Simulation summary

Within DFT-PBEsol, an adsorbed 3-atom Fe cluster on hydroxylated monoclinic-phase HfO2(-111) carrying 2.3 terminal and 2.3 bridging OH per nm² (no chemical reaction with the support) (remark: the same calculation in r2SCAN+rVV10 missed its lab check; may include a change of the surface itself; rests on an intact structure that is metastable against reacting with the surface) is found to have an energy of the heaped or upright form less the flat-lying form of 0.68 eV.
Within r2SCAN ΔSCF, an O atom (of a hydroxyl; neighbours Ga at 1.97 Å (which has 4 O), Ga at 1.97 Å (5 O); H at 0.983 Å; 0.98 Å from the defect) at interstitial H (charge +1; as a hydroxyl; nearest metals Ga at 2.4 Å, Ga at 2.4 Å, Ga at 2.7 Å, In at 3.1 Å and Ga at 3.1 Å) in amorphous oxide with a metal composition of In:Ga:Zn = 1:4:1 (remark: a learned potential made the glass; without the cell's charged background, about 0.2 eV higher per unit of positive charge) is found to have a core-level O 1s binding-energy shift (relative to its element's mean in the defect-free film) of 1.50 eV.
A C atom (in C5H7O2; bonded to 3 H and C; one of 2 alike) of reacted acetylacetone (enol) (split into C5H7O2 (on Si) and H (on N)) on bare (10-10) β-Si3N4 (coverage 0.76 × 10¹⁴ cm⁻²) was studied in r2SCAN on r2SCAN+rVV10 geometries (remark: other products may be lower; less sure, as electrons probably drifted into a level that the hole pulls down), where its Bader charge of C (with the core hole, counting its charge) equals -1.16 e and its adsorbate's gain of Bader electrons with the core hole (which overstates the charge transfer) equals 0.39.
an isolated Pt adatom on strained W(110) (in-plane εxx = εyy = −3%) was studied in r2SCAN+rVV10, where its distance to the nearest W atom (at the easiest hop's saddle) equals 2.47 Å, its height above the clean surface's outermost atom (at the easiest hop's saddle) equals 2.06 Å, its Bader charge (at the easiest hop's saddle) equals -0.72 e and its magnitude of its Hirshfeld spin moment (at the easiest hop's saddle) equals 0.00 μB.
a free-standing (100) film of 6 cation layers cut from polar orthorhombic (Pca21) ZrO2 (polar axis c, 1×2 cell, bare, doped with 1 Zn for Zr and 1 O vacancy per 51 Å² cell, dopants in the second cation layer) was studied in r2SCAN on r2SCAN+rVV10 geometries (remark: the same calculation in r2SCAN+rVV10 missed its lab check; the doped film is only metastable with the dopants in the middle; includes a rearrangement of a face with the dopants in the middle), where its segregation energy from the film's middle (negative if favorable) equals -0.632 eV per Zn.
Re [P63/mmc, No. 194] (sheared along [-12-10] on (10-10), cell otherwise free to relax) was studied in DFT (r2SCAN) (remark: in r2SCAN the structure is unstable, or nearly so, even before it's strained), where its true shear stress (at 15.6% shear strain) equals 13.6 GPa, its true shear stress (at 17.5% shear strain) equals 14.0 GPa and its true shear stress (at 21% shear strain) equals 13.6 GPa.
Within PBEsol on r2SCAN geometries, Ru diffusing by the vacancy mechanism in TaB2 [P6/mmm, No. 191] (replacing tantalum, with a tantalum-site vacancy as its partner) (remark: the same calculation in r2SCAN missed its lab check) is found to have an activation energy of diffusion at a fixed vacancy concentration of 5.04 eV.
Within HSE06 on r2SCAN geometries, an O atom (bonded to 4 Zn; 3.11 Å from the defect) at an O vacancy holding two H (charge +2; as one H on metal and a hydroxyl; the missing O was bonded to 4 Zn; nearest metals Zn at 1.9 Å, Zn at 2.0 Å, Zn at 2.4 Å, Zn at 2.7 Å and Zn at 3.5 Å) in a-Ga-Zn-O (cation ratio Ga:Zn = 1:5) (remark: such values missed their lab check; a learned potential made the glass; the sign means little, as η is near 1) is found to have a quadrupole coupling C_Q of ¹⁷O of -1.46 MHz.
Within binary-encounter-Bethe (BEB) theory on G0W0 levels//ωB97X-D3(BJ), gaseous Mo(cod)(CO)2 (name: dicarbonyl(1,5-cyclooctadiene)molybdenum) (remark: not checked against measurements) is found to have a total electron-impact ionization cross section at 50 eV of 33.6 Å², a total electron-impact ionization cross section at 70 eV of 35.4 Å², a total electron-impact ionization cross section at 100 eV of 34.3 Å², a total electron-impact ionization cross section at 200 eV of 27.3 Å², a total electron-impact ionization cross section at 500 eV of 16.0 Å² and a total electron-impact ionization cross section at 1000 eV of 9.74 Å².
An ordered monolayer of the alcohol C18H38O (R-OH → RO* + ½ H2, R = octadecyl) on pristine Pt(111) (surface density 4.28 molecules per nm², 2 in each cell) was studied in r2SCAN+rVV10 on rev-vdW-DF2 geometries (remark: this kind of calculation missed its lab check; such changes were mostly too negative), where its change in work function on coating equals -0.98 eV.
Within LC-ωPBE-D3(BJ)/SMD//B3LYP-D4, the aqueous cleavage of the Sc-O bond of Sc(OH)2(H2O)-OSi(OH)3 (a cluster model of a silicate of Sc) by HF with H3O⁺ (3 further explicit waters, etchant at 1 mol/L, its parts already together, a path on which the metal first binds the new group) (remark: this method missed its lab check; includes the metal's uptake of water; the metal may hold too few waters; forms with a further bridge, which can be much lower, were left out) is found to have a Gibbs energy of the reactant complex relative to the separated reactants (25 °C) of -121.7 kJ/mol, a Gibbs energy of the first transition state relative to the separated reactants (Sc-F forms, 25 °C) of -89.9 kJ/mol, a Gibbs energy of the first intermediate relative to the separated reactants (with the bond whole and a new group other than water on the metal, 25 °C) of -145.4 kJ/mol, a Gibbs energy of the second transition state relative to the separated reactants (2 H transfers, 25 °C) of -108.3 kJ/mol, a Gibbs energy of the second intermediate relative to the separated reactants (with the bond whole and a new group other than water on the metal, 25 °C) of -118.9 kJ/mol and a Gibbs energy of the third transition state relative to the separated reactants (Sc-O breaks, 25 °C) of -92.7 kJ/mol.
Within r2SCAN+rVV10, a shorted capacitor of wurtzite Al0.67Sc0.33N (0001) on Mo(110) and under Ru(0001) (8 cation planes thick, ordered alloy with zigzag chains of the rarer cation, bcc Mo and hcp Ru strained to fit the film, abrupt single-domain model, polarized away from the top interface, planes counted from the interface that the polarization points away from) (remark: not checked against measurements) is found to have an out-of-plane polar cation-anion offset in cation plane 1 of 0.48 Å, an out-of-plane polar cation-anion offset in cation plane 2 of 0.49 Å, an out-of-plane polar cation-anion offset in cation plane 3 of 0.50 Å, an out-of-plane polar cation-anion offset in cation plane 4 of 0.50 Å, an out-of-plane polar cation-anion offset in cation plane 5 of 0.50 Å and an out-of-plane polar cation-anion offset in cation plane 6 of 0.50 Å.
Within r2SCAN+rVV10, the reaction ZnEt2 → ZnEt* + Et* (dissociative adsorption) on bare Co(0001) surface (slab model with a 0.84 nm² lateral cell) is found to have a zero-point correction to the reaction energy (from the separated reactants to the product) of -0.04 eV.
An O atom (bonded to 2 In and 2 Zn; 3.86 Å from the defect) at two interstitial H from a split H2 (charge 0; as one H on metal and a hydroxyl; the metals nearest to either H are Zn at 1.7 Å, Zn at 1.8 Å, Zn at 2.2 Å, In at 2.6 Å and In at 2.8 Å) in amorphous In-Ga-Zn oxide (In:Ga:Zn = 2:1:3) was studied in DFT (r2SCAN) (remark: such values missed their lab check; a learned potential made the glass), where its quadrupole coupling C_Q of ¹⁷O equals -2.12 MHz and its field-gradient asymmetry η equals 0.79.
Within r2SCAN+rVV10, distorted cubic TaN(100), bare, with adsorbed SiI4 (adsorbed without dissociation, 0.65/nm²) (remark: partly dissociated, with a bond stretched by over 18%; the thin slab distorts; the surface is metastable, as it has a lower form; at best metastable, as a reacted form is lower in r2SCAN+rVV10) is found to have a deformation energy of the surface of 1.08 eV, a deformation energy of the adsorbate of 4.62 eV, an interaction energy of the deformed adsorbate and surface of -10.88 eV, a nonlocal dispersion term of the adsorption energy of -0.97 eV, a zero-point energy change on adsorption of -0.01 eV and a highest harmonic wavenumber of the adsorbate of 693 cm-1.
Within RPBE on rescaled rev-vdW-DF2 geometries, Nb substituting for one Cu atom at a depth of 2.5 Å in Cu(110) (remark: the same calculation in rev-vdW-DF2 missed its lab check on pure metals) is found to have a substitution energy (Nb taken from solid Nb, Cu returned to solid Cu) of 0.96 eV and a segregation energy (from the like site 3.7 Å deep, negative if this site is favored) of -0.20 eV.
the aqueous cleavage of the Si-P bond of SiH2(OH)-PH2 (a cluster model of phosphorus-doped silicon) by HF with H3O⁺ (associative mechanism, 3 additional explicit waters, preformed etchant complex at 1 mol/L) was studied in ωB97M-V/C-PCM//B3LYP-D4 (remark: this method missed its lab check; no saddle was found, so a constrained structure stands in for it; in ωB97M-V/SMD it lies below a neighboring minimum, so is no barrier from that side), where its Gibbs energy of the third transition state relative to the separated reactants (Si-O forms, 25 °C) equals -6.3 kJ/mol.
Al(CH3)ClF* dissociation to Al(CH3)F* + Cl* on the (110) face of Al-terminated D0₂₃ (ZrAl3-type) ZrAl3 was studied in harmonic transition-state theory on r2SCAN+rVV10//rev-vdW-DF2 (remark: the same calculation in rev-vdW-DF2 missed its lab check on barriers), where its log10 of the forward rate constant in s⁻¹ (200 °C) equals 10.9, its log10 of the forward rate constant in s⁻¹ (300 °C) equals 11.2, its log10 of the forward rate constant in s⁻¹ (400 °C) equals 11.5, its log10 of the backward rate constant in s⁻¹ (300 °C, per site at unit coverages) equals 11.6 and its log10 of the reaction probability per collision from the gas (300 °C) equals 0.0.
Within DFT (r2SCAN), Sb substituting for Si at the coincidence interface of C54 TiSi2(001) with bcc Ta(110) (one solute atom per 1.18 nm², matched at 6:15 surface cells, rotated by 10.7°, Ta strained by 1.6% and 0.2%, with a the shortest axis and c the longest) (remark: this method missed its lab check; an idealized interface, with no sites tried inside the Ta; the conductor would break within itself first) is found to have a Rice-Wang change in the work of separation per solute atom (negative if embrittling) (solute on the TiSi2 fracture surface) of -1.06 eV and a change in the work of separation per area (solute on the TiSi2 fracture surface) of -0.14 J/m².
The O atom (of those within 4 Å) whose 1s level changes most at an O vacancy holding one H (charge -1; with two electrons trapped on metals) in a-InGaZnO4 (cooling rate 3 K/ps) was studied in HSE06 ΔSCF on r2SCAN geometries (remark: not checked against measurements; a learned potential made the glass; without the cell's charged background, about 0.2 eV higher per unit of positive charge; some sites may ionize in a larger cell; some sites include a lasting rearrangement of the glass; most sites are probably less stable than at charge +1), where its core-level O 1s binding-energy shift (relative to its element's mean in the defect-free film, mean over 29 sites) equals -0.41 eV, its core-level O 1s binding-energy shift (relative to its element's mean in the defect-free film, lowest of 29 sites) equals -1.24 eV, its core-level O 1s binding-energy shift (relative to its element's mean in the defect-free film, highest of 29 sites) equals 0.41 eV, its core-level O 1s binding-energy shift (relative to its element's mean in the defect-free film, mean over the 3 sites where it's bonded to 2 Ga and 1 Zn) equals -0.30 eV, its core-level O 1s binding-energy shift (relative to its element's mean in the defect-free film, mean over the 3 sites where it's bonded to 1 Ga and 2 Zn) equals -0.62 eV and its core-level O 1s binding-energy shift (relative to its element's mean in the defect-free film, mean over the 4 sites where it's bonded to 1 In and 2 Ga) equals -0.36 eV.
the reaction Al(dmap)* → Al* + dmap* on Al-terminated Ni2Al3(10-11) (dmap: 1-dimethylamino-2-propoxide) was studied in harmonic transition-state theory on optB88-vdW//rev-vdW-DF2 (remark: the same calculation in rev-vdW-DF2 missed its lab check on barriers; DFT didn't follow the whole path), where its log10 of the forward rate constant in s⁻¹ (200 °C) equals 5.8, its log10 of the forward rate constant in s⁻¹ (300 °C) equals 7.1, its log10 of the forward rate constant in s⁻¹ (400 °C) equals 7.9 and its log10 of the backward rate constant in s⁻¹ (300 °C, per site at unit coverages) equals 4.1.
Within ωB97M-V/SMD//B3LYP-D4, the aqueous cleavage of the Al-O bond of Al(OH)F(H2O)-OAl(OH)2(H2O) (a cluster model of Al2O3) by HCl (3 further explicit waters, etchant at 1 mol/L, its parts already together, a path on which the metal first binds the new group) (remark: this method missed its lab check; the metal has fewer neighbors than in many solids, so may react far more easily than its film; the metal may hold too few waters; ωB97M-V's barriers on metals are below measured ones; forms with a further bridge, which can be much lower, were left out) is found to have a Gibbs energy barrier at 25 °C (largest rise from the reactants or any minimum reached first) of 63.0 kJ/mol and a log10 of the Eyring rate per bond in s⁻¹ (25 °C, 1 mol/L of preassociated etchant) of 1.8.
Within DFT (r2SCAN), an O atom (bonded to 1 Ga and 3 Zn; 3.33 Å from the defect) at interstitial H (charge +1; as a hydroxyl; nearest metals Ga at 2.2 Å, Ga at 2.4 Å, Zn at 2.5 Å, Zn at 2.7 Å and Zn at 2.9 Å) in a-Ga-Zn-O (cation ratio Ga:Zn = 1:2) (remark: not checked against measurements; a learned potential made the glass; without the cell's charged background, about 0.2 eV higher per unit of positive charge; with the core hole its sign may differ) is found to have an initial-state O 1s binding-energy shift (relative to its element's mean in the defect-free film) of 0.57 eV and an initial-state O 1s binding-energy shift (relative to the same atom without the defect) of 0.28 eV.
Within ωB97M-V//ωB97X-D3(BJ), the gas-phase dissociation CoCp(chd)⁺ → CoCp + chd⁺ (chd: 1,3-cyclohexadiene) (remark: not checked against measurements; the double hybrid and the other functionals disagree) is found to have a dissociation energy at 0 K of 3.90 eV.
Within optB88-vdW//rev-vdW-DF2, the surface reaction H2O* + O* → 2 OH* on an Rh(211) slab precovered with 7.5 O adatoms per nm² (slab area 1.07 × 10⁻¹⁴ cm² per cell) (remark: the same calculation in rev-vdW-DF2 missed its lab check on clean surfaces' barriers; the layer rearranges into a higher form than its reference, and a lower one may exist) is found to have an activation barrier from the separately adsorbed reactants of 0.21 eV, a reverse activation barrier from the separately adsorbed products of 0.92 eV and an energy of the transition state less that on the clean surface, both relative to the gas of 1.29 eV.
Within r2SCAN+rVV10, the reaction C2H5* + H* → C2H6(g) (recombinative desorption) at two top atoms that face each other across a trough (Al-C2H5 and As-H) on otherwise clean AlAs(110) surface (slab model with a 1.36 nm² lateral cell) (remark: this method missed its lab check on barriers) is found to have an activation barrier of 0.93 eV and a reverse barrier (from the adsorbed products) of 1.64 eV.
Zr in place of one Mo atom 0.7 Å below the Mo(111) surface was studied in RPBE on rescaled rev-vdW-DF2 geometries (remark: the same calculation in rev-vdW-DF2 missed its lab check on pure metals), where its substitution energy (Zr taken from solid Zr, Mo returned to solid Mo) equals -0.19 eV and its segregation energy (from the like site 5.2 Å deep, negative if this site is favored) equals -0.32 eV.
Within r2SCAN+rVV10//rev-vdW-DF2, the reaction Mo(C6H6)2(g) + Si2H6(g) → MoSi2(s) + C6H6(g) + 3 C2H2(g) + 3 H2(g) (remark: this method missed its lab check, putting depositions too far uphill) is found to have an electronic reaction energy of 4.04 eV, a reaction free energy with each gas at 1 bar (200 °C) of 0.31 eV, a reaction free energy with each gas at 1 bar (300 °C) of -0.39 eV and a reaction free energy with each gas at 1 bar (400 °C) of -1.10 eV.
CH-substituted 1T-ZrS2 single layer, CH on the S sublattice, free-standing was studied in rev-vdW-DF2 (remark: such values missed their lab check), where its transition level above valence band (+1/-1) equals 0.37 eV, its transition level below conduction band (+1/-1) equals 0.77 eV and its transition level relative to the vacuum level (+1/-1) equals -6.23 eV.
Within r2SCAN+rVV10, the etch step (*C)3Si• + CF4(g) → (*C)3SiF + CF3(g) (the dangling bond taking F from CF4) on 4H-SiC(0001), with one H on each top Si atom (0.98 nm² cell) (remark: on the hexagonally stacked one of this polytype's two terraces) is found to have a Si-F distance at the transition state (a bond that the reaction forms) of 2.13 Å, a F-C distance at the transition state (a bond that the reaction breaks) of 1.65 Å and a lower bound on the transition state's imaginary frequency of 687 cm-1.
initially bare rutile SnO2(110), after adsorbing 2.3 HF per nm² (1.29 nm² cell) was studied in HSE06//r2SCAN+rVV10 (remark: sensitive to the slab's thickness), where its highest occupied level of the slab's upper half (relative to vacuum) equals -9.01 eV and its lowest unoccupied level of the slab's upper half (relative to vacuum) equals -5.63 eV.
Within PBE0-D3(BJ)/SMD//B3LYP-D4, the aqueous cleavage of the Si-O bond of Si(OH)3-OH by water (helped by H2PO4⁻) (associative pathway, 3 additional explicit waters, etchant concentration 1 mol/L) (remark: this method missed its lab check; the change with temperature is unreliable) is found to have a log10 of the Eyring rate per bond in s⁻¹ (80 °C, 1 mol/L of etchant) of 2.9 and a log10 of the Eyring rate per bond in s⁻¹ (160 °C, 1 mol/L of etchant) of 3.0.